[DFT (r2SCAN)] Ca3Np2PuN6 (space group C2/m, monoclinic): bare plasma frequency ωpl = 1.46 eV, root-mean-square Fermi velocity = 2.07 ×10⁵ m/s, ρ·λ = 53.3 ×10⁻¹⁶ Ω m², smallest principal plasma frequency = 0.69 eV, maximum plasma energy ħω_p = 1.95 eV, ρλ product along the best axis = 29.8 ×10⁻¹⁶ Ω m²